Computed values

At the r²SCAN shifted to the HSE06 gap level, LaP₆N₁₂H₄ in Aem2 shows a long-wavelength refractive index of 2.19, an electronic dielectric constant of 4.81, a n(589 nm) of 2.07, a double refraction at long wavelengths of 0.134, a birefringence at 589 nm of 0.254 and an E_onset (direct absorption, α = 1/μm) of 1.39 eV.
At the r²SCAN level, Y₃Pt₂ in P3̄m1 shows a Re εr at 633 nm wavelength of -3.7 and an imaginary part of the relative permittivity at 633 nm of 13.
At the r²SCAN+rVV10 level, KHg2AuCl8 in P-1 shows an average QTAIM atomic volume of K of 22.2 Å^3, an average QTAIM atomic volume of Hg of 24.5 Å^3, an average QTAIM atomic volume of Au of 19.6 Å^3 and an average QTAIM atomic volume of Cl of 30.1 Å^3.
According to r²SCAN+U, Sr4Mn2O7 in P21/c has an energy above hull (E_hull) of 0.0 meV atom⁻¹ and a ρ of 5.16 g/cc.
According to r²SCAN, Y5Sn4 in P63/mcm has a reflectivity (450 nm) of 45 %, a reflectivity (550 nm) of 48 %, a reflectivity (633 nm) of 52 % and a reflectivity (650 nm) of 53 %.
According to r²SCAN+rVV10, Tl2TiI4Cl2 in C2/m has a heat of formation of -1.08 eV atom⁻¹.
According to r²SCAN, Sr₃Co₄Ge₄ in I4̄3m has an average QTAIM atomic volume of Sr of 18.3 Å^3, an average QTAIM atomic volume of Co of 15.0 Å^3 and an average QTAIM atomic volume of Ge of 23.9 Å^3.
At the r²SCAN shifted to the HSE06 gap level, Cd2InPaO6 in R3 shows a real part of the refractive index at 589 nm with the electric field perpendicular to c of 2.11 and a refractive index along the c axis at 589 nm of 2.07.
At the HSE level, K2Li2TiSe4 in I-42m shows a calculated bandgap energy of 3.23 eV.
At the r²SCAN level, LaTa₂Ir₂ in I4/mmm shows an incompressibility of 160 GPa.
At the r²SCAN level, Ta₃Ru₄Zn in Pmmm shows a Fermi-level density of states g(EF) in the presence of SOC of 0.38 per eV per atom and a cohesive energy including spin-orbit coupling of 6.49 eV atom⁻¹.
According to r²SCAN, Cs2BaTa2O7 in I4/mmm has a calculated smallest direct band-gap energy Eg,dir of 2.99 eV and a calculated band gap with SOC of 2.57 eV.